crystal & case & method & remark & work function [eV] \\
\hline
TiHfSe$_{2}$Te$_{2}$ & ultrathin sheet & LDA & doubtful & 5.18 \\
ordered HfS0.25Se0.25Te1.5 & freestanding sheet, using the Mo4SSeTe6 cell parameters & LDA & doubtful & 4.75 \\
Cr3Te4 & sheet & RPBE & - & 4.80 \\
ZrCl & sheet & r²SCAN & - & 3.75 \\
SnTe$_{5}$ & ultrathin sheet & GGA-PBEsol & - & 4.91 \\
SnGeIn$_{4}$Te$_{8}$ & ultrathin sheet & GGA-PBE & - & 5.04 \\
Ni2SeTe & sheet & optB88-vdW & doubtful & 5.23 \\
PtTaS$_{3}$Se & ultrathin sheet & GGA-PBE & doubtful & 4.89 \\